DFT results

m-HfO$_2$, $\mathrm{O_{i}}$, charge -1, spin 1/2, about C1 symmetry, nucleus: Hf with 8 O at 2.06 to 2.31 Å, 2.1 Å from the atom with the most spin by DFT-HSE06 (remark: this charge is never the stable one; the isotropic part lacks core polarization) -> A$_{iso}$(¹⁷⁷Hf) -26.8 MHz, ¹⁷⁷Hf anisotropic hyperfine parameter b (A∥ = a + 2b) -0.59 MHz
ordered Hf$_{0.5}$Zr$_{0.5}$O$_2$ [Pc], $\mathrm{F_{O}}$-$\mathrm{H_{i}}$ pair, polar orthorhombic phase, Hf and Zr in alternate (001) planes, charge +1, spin 1/2, on the O site with 1 Hf and 2 Zr at a mean 2.11 Å, about C1 symmetry, nucleus: Hf with 7 O at 2.04 to 2.27 Å, 3.22 Å from the atom with the most spin by DFT-HSE06 (remark: hardly checked against measurements for such a metal; this charge is never the stable one; the isotropic part lacks core polarization) -> A$_{iso}$(¹⁷⁷Hf) -7.93 MHz, ¹⁷⁷Hf anisotropic hyperfine parameter b (A∥ = a + 2b) 3.21 MHz